formula & space group & case & method & remark & result \\
\hline
4H-Ge & P63/mmc & electrons & HSE06 + spin-orbit coupling & - & thermopower at 300 K for a doping level of 1e+19 cm⁻³ -130 μV/K; thermopower at 300 K for a doping level of 1e+20 cm⁻³ -107 μV/K; thermopower at 300 K for a doping level of 1e+21 cm⁻³ -37 μV/K \\
Sr$_{5}$Sn$_{3}$ & I4/mcm, No. 140 & - & HSE06 + spin-orbit coupling & - & S$_{undoped}$(300 K) with DOS scattering -31 μV/K \\
NiPt$_{3}$ & P$\bar{6}$m2, No. 187 & - & r2SCAN & - & energy above the ground-state hull 80 meV per atom; density of states at the Fermi level 0.88 per eV per atom; band-structure Sommerfeld coefficient γ$_{band}$ 8.28 mJ/(mol K²); DFT+SOC formation energy -0.012 eV atom⁻¹ \\
rhombohedral lanthanum aluminum oxide & R$\bar{3}$c, No. 167 & oxygen monovacancy paired with a hydrogen interstitial defect & HSE06 & - & binding energy (positive means attraction) for (V$_\text{O}$-H$_\text{i}$)$^{•••}$ from V$_\text{O}^{••}$ + H$_\text{i}^{•}$ -0.13 eV \\
ThIr$_{3}$B$_{2}$ & P6/mmm, No. 191 & - & r2SCAN & - & electric field gradient (EFG) V$_{zz}$ at iridium nuclei 10.2 ×10²¹ V/m²; Ir-site field-gradient asymmetry parameter 0.85 \\
MgMn$_{3}$Ru$_{3}$As$_{4}$ & P$\bar{6}$m2, No. 187 & - & r2SCAN + spin-orbit coupling & - & orbital moment μ$_{L}$ of Mn for spins parallel to the c axis 0.025 μ_B; orbital moment μ$_{L}$ of Ru for spins parallel to the c axis 0.016 μ_B; orbital moment of Mn for a-axis magnetisation 0.020 μ_B; orbital moment of Ru for a-axis magnetisation 0.013 μ_B \\
MgTaCoIr & F$\bar{4}$3m, No. 216 & - & r2SCAN + spin-orbit coupling & - & orbital moment μ$_{L}$ of Co for spins parallel to the c axis 0.057 μ_B; orbital moment μ$_{L}$ of Ir for spins parallel to the c axis 0.027 μ_B; orbital moment of Ir for a-axis magnetisation 0.012 μ_B \\
Mg3Au2Ga & Immm & 197Au Mössbauer spectrum & r2SCAN & - & quadrupole splitting (QS) at the Au site -0.46 mm/s; electric field gradient (EFG) V$_{zz}$ at gold nuclei -4.13 ×10²¹ V/m²; Au-site field-gradient asymmetry parameter 0.54 \\
Pd$_{14}$AuSn & Amm2, No. 38 & 197Au Mössbauer parameters & r2SCAN & - & quadrupole splitting (QS) at the Au site 1.29 mm/s; electric field gradient (EFG) V$_{zz}$ at gold nuclei 12.0 ×10²¹ V/m²; Au-site field-gradient asymmetry parameter 0.29 \\
CoNi$_{4}$Rh$_{4}$ & I4/mmm, No. 139 & - & r2SCAN + spin-orbit coupling & - & MAE/V -0.44 MJ/m³; magnetic anisotropy energy (MAE) -0.060 meV per magnetic atom \\
TaNi$_{4}$Pd & F$\bar{4}$3m, No. 216 & - & r2SCAN & - & mean local plus induced spin moment per Ni atom 0.19 μ_B \\
MoFeNiRh & I$\bar{4}$m2, No. 119 & - & r2SCAN + spin-orbit coupling & - & MAE/V 0.76 MJ/m³; magnetic anisotropy energy (MAE) 0.25 meV per magnetic atom; anisotropy field 3.2 T; magnetic hardness parameter 1.63; BH_max limit 72 kJ/m³ \\
Ta$_{28.57}$O$_{71.43}$ glass (at.%) & - & substitutional nickel on the tantalum site, site-averaged & HSE06 & this method failed its lab check; a learned potential made the glass; only 1 of 6 sites gave a value & effective U for charge state -2 0.76 eV \\
SrCaMgF$_{6}$ & P$\bar{3}$1c, No. 163 & holes & HSE06 + spin-orbit coupling & The holes are so heavy that they may hop rather than move in bands, which the calculation assumes & max. power factor/τ (T = 300 K) 12 ×10¹⁰ W/(m K² s) \\
Ni$_{4}$Pt & I4/m, No. 87 & - & r2SCAN + spin-orbit coupling & - & orbital moment μ$_{L}$ of Ni for spins parallel to the c axis 0.040 μ_B; orbital moment μ$_{L}$ of Pt for spins parallel to the c axis 0.119 μ_B; orbital moment of Ni for a-axis magnetisation 0.037 μ_B; orbital moment of Pt for a-axis magnetisation 0.118 μ_B \\
R-3m Ba2NF(10-14) on P-4m2 AlInP2(001) [zincblende (100)] & - & - & r2SCAN+rVV10 & - & shortest interatomic distance across the interface 1.81 Å \\